| crystal | space group | functional | compression modulus [GPa] |
|---|---|---|---|
| Pd2Pt4In2B | I4/mmm | r²SCAN | 196 |
| hafnium phosphide (HfP) | No. 160 | r²SCAN | 151 |
| Cu3Au-type MgPt3 | - | r²SCAN | 205 |
| lead fluoride sulfate (Pb2(SO4)F2) | No. 15 | r²SCAN | 72 |